Formula; Space group; Case; Functional; Remark; Result
MnFe2Ni9; P-3m1; +3% uniaxial strain along [11-20]; GGA-PBEsol; -; "DOS within ~0.4 eV of EF 0.835 states/eV per atom; spin polarization near the Fermi level -34.68 %; largest local magnetic moment (spin contribution) 3.111 μ_B; E_strained − E_unstrained 7.687 meV/atom; uniaxial tensile stress (negative in compression) 7.206 GPa"
SnCuInAg; No. 6; -; GGA-PBE; -; ΔEf 0.1 eV per atom
PtHf₃Si₄; No. 6; -; PET-OMat-S (machine-learned potential); -; frequency of the lowest Γ-point optical mode (negative values denote imaginary frequencies) 67.96 cm⁻¹
In₂Au₃; No. 164; ε_biax = +2% in the (0001) plane; MACE-MPA-0 (machine-learned potential); -; "E_strained − E_unstrained 5.468 meV/atom; average in-plane stress (tensile positive) 1.962 GPa"
Zr₂CAl MAX phase; No. 194; constrained to the Zr₂CSn lattice; r²SCAN; -; DOS within ~0.2 eV of EF 0.301 states/eV per atom
BiTl₂SbSe₄; No. 12; ε_biax = +2% in the (010) plane; GGA-PBEsol; -; volume 29 Å3/atom
HfSi₂O₆; No. 21; -; GGA-PBE; -; ΔEf -3.0 eV per atom
Sn2HgN2; P4mm; -; PET-OMAD-S (machine-learned potential); -; volume 20 Å3/atom
AuPt; No. 187; ε_biax = +2.25% in the (0001) plane; GGA-PBE; -; "mean Fermi speed 6.206 10⁵ m/s; average in-plane stress (tensile positive) 5.870 GPa"
ordered Mg₀.₅Zn₀.₅O; No. 12; -; DFT-LDA; -; conduction-band effective mass 0.28 m₀
nickel chromate; No. 63; ε_biax = -0.8% in the (001) plane; MACE-MPA-0 (machine-learned potential); -; "E_strained − E_unstrained 0.777 meV/atom; average in-plane stress (tensile positive) -1.264 GPa"
monoclinic CuF2; P21/c; -3% uniaxial strain along [001]; GGA-PBE; not the ground state; maximum distance from F to its first-shell neighbors 1.943 Å
ordered Al₀.₅InGa₀.₅O₃; No. 146; -; GGA-PBE; -; bulk elastic modulus 163 GPa
Sr2TiRuO6; P4/mmm; +1.5% uniaxial strain along [100]; GGA-PBEsol; -; DOS within ~0.2 eV of EF 0.367 states/eV per atom
SnGaCu₆; No. 25; -; r2SCAN+D3(BJ); -; calculated band gap Eg 0.0 eV
InSc₂Y₃N₆; No. 156; -; GGA-PBE; -; "unit cell dimension a 3.372 Å; lattice parameter c 16.29 Å; volumetric mass density 5.751 g/cm³; average nearest-neighbor distance ⟨dNN⟩ 2.362 Å"